Calculated properties

Pb2CdS2Se (P-3m1) by LDA (VWN) → hole effective mass (harmonic mean over directions) 0.511 m_0
BeAg2SnTe2Se2 (C2) by GGA-PBEsol (remark: doubtful: the gap is so narrow that the bands may be inverted) → hole effective mass (harmonic mean over directions) 0.095 m_0
CaTlSeCl (R3m) by AK13 → hole effective mass (harmonic mean over directions) 1.123 m_0
SrCaAuP (F-43m) by rSCAN → hole effective mass (harmonic mean over directions) 0.157 m_0
KRbRuSe2Cl4 (I-4m2) by r²SCAN → hole effective mass (harmonic mean over directions) 0.629 m_0
LiZrAsO5 (C2/c) by r²SCAN (remark: doubtful) → hole effective mass (harmonic mean over directions) 0.757 m_0
Rb3K3Hg3Te2Se (Imm2) by PBEsol+D3(BJ) (remark: doubtful) → hole effective mass (harmonic mean over directions) 0.494 m_0
CsMg4Sb3 (P4/mmm) by r²SCAN → hole effective mass (harmonic mean over directions) 0.749 m_0